DFT results

When monoclinic Ca2LaFe2GaO8 (No. 6) is calculated with r2SCAN meta-GGA, the net magnetic moment μ is 0.0 Bohr magnetons per atom.
When orthorhombic NbMo3 (No. 71) is calculated with r2SCAN meta-GGA, the root-mean-square Fermi speed ⟨v_F²⟩^(1/2) is 8.55 10⁵ m/s, the intraband plasma frequency for a-axis polarisation is 7.62 eV, the b-axis plasma energy ħω_p is 7.78 eV and the c-axis plasma frequency is 6.95 eV.
We ran r2SCAN meta-GGA on the (20-21) surface of SrZn5 (P6/mmm) and found that its workfunction is 3.4 eV.
We ran r2SCAN meta-GGA on Sr4Se3S (R-3m) and found that its bulk modulus K is 47 GPa.
We ran r2SCAN meta-GGA on A15 Nb3Bi and found that its E_f is 0.0 eV per atom.
When Sn3Se4 (R-3m) is calculated with r²SCAN+rVV10, the MFP below which phonons contribute 50% of κ_lat at 300 K (r²SCAN, BTE) is 12.9 nm and the 4-phonon to total scattering rate ratio for heat-carrying modes (phonon BTE, r2SCAN, 300 K) is 8.4 %.
When orthorhombic DyFe2B2 (No. 70) is calculated with r2SCAN meta-GGA (remark: 4f moments left out), the largest atom-resolved magnetic moment is 1.63 Bohr magnetons, the saturation magnetisation μ_0M_s is 0.00 T, the absolute value of the spin polarization at E_F is 0.00 % and the FM stabilisation energy against the most favourable competing order is -99 meV per magnetic atom.
In the lab, Ta2O5 (phase not stated) shows a band gap of 4.2 eV (300 K). We ran HSE06 hybrid DFT on orthorhombic Ta2O5 (tantalum(V) oxide) (No. 59) and found that its calculated band-gap energy is 3.9 eV.